B11 TiCu, -1.5% uniaxial strain along [110] / revTPSS / calculated band gap: 0.00 eV
GeSiN2O (space group Cm), -1.5% uniaxial strain along [010] / HSE06@PBE / calculated band gap: 5.01 eV
TiAs (space group P63/mmc), +1% biaxial strain in the (0001) plane / DFT-PBEsol / calculated band gap: 0.00 eV
zinc-blende BP (space group F-43m) / LDA+SOC / calculated band gap: 1.16 eV [measured: band gap 2.0 eV (zinc blende)]